Formula	Case	Functional	Remark	Result
acid hydrolysis of the Si–O bond in the SiO2 cluster model SiF3-OSiH3 by aqueous H3O⁺	2 additional explicit water molecules, 1 M etchant, associative mechanism	LC-ωPBE-D3(BJ)/SMD//B3LYP-D4	this method missed its lab check; the vibrations don't confirm a saddle; probably too high, as the hydronium must stay beside the bond	Gibbs energy of the first transition state relative to the separated reactants (Si-O forms, 25 °C) 65.8 kJ/mol
one Sn adatom at the triangular-microfaceted B step of the Rh(111) surface	-	transition-state theory on RPBE with PBEsol's prefactor	the same calculation in r2SCAN+rVV10 missed its lab check on barriers	rate per path of hopping on the terrace (25 °C) 1.7e+10 s⁻¹; rate per path of hopping on the terrace (100 °C) 4.3e+10 s⁻¹